Calculated properties

| formula | symmetry | method | result |
|---|---|---|---|
| Ca6AuN | C2/m, monoclinic | r2SCAN+rVV10 | resistivity times mean free path along worst axis 34.3 ×10⁻¹⁶ Ω m²; spin polarisation of current 2 % |
| Y8Pt3Te4S | R-3m, rhombohedral | r2SCAN+rVV10 | resistivity times mean free path along worst axis 42.1 ×10⁻¹⁶ Ω m² |
| CrRh2Au | P4/mmm, tetragonal | DFT-r2SCAN | resistivity times mean free path along worst axis 17.1 ×10⁻¹⁶ Ω m² |
| La3Cu2Al3 | Cmcm | DFT-r2SCAN | resistivity times mean free path along worst axis 28.9 ×10⁻¹⁶ Ω m² |
| NbMnNiPt | Pmmm | DFT-r2SCAN | resistivity times mean free path along worst axis 24.2 ×10⁻¹⁶ Ω m²; spin polarisation of current -56 % |
| Y5MgIn4 | P4/mmm | DFT-r2SCAN | resistivity times mean free path along worst axis 45.6 ×10⁻¹⁶ Ω m² |
| RhPb | P6/mmm | DFT-r2SCAN | resistivity times mean free path along worst axis 49.7 ×10⁻¹⁶ Ω m² |
| Li4CaIn8 | I4/mmm, tetragonal | DFT-r2SCAN | resistivity times mean free path along worst axis 19.8 ×10⁻¹⁶ Ω m² |
| ZrNiPdAl5 | I4mm | DFT-r2SCAN | resistivity times mean free path along worst axis 45.8 ×10⁻¹⁶ Ω m² |
| Sc4Pd2Cu | R-3m, rhombohedral | DFT-r2SCAN | resistivity times mean free path along worst axis 16.1 ×10⁻¹⁶ Ω m² |
| MgTi2In3 | P4/mmm | DFT-r2SCAN | resistivity times mean free path along worst axis 41.9 ×10⁻¹⁶ Ω m² |
| SrNi2Sn2 | Fddd, orthorhombic | DFT-r2SCAN | resistivity times mean free path along worst axis 20.9 ×10⁻¹⁶ Ω m² |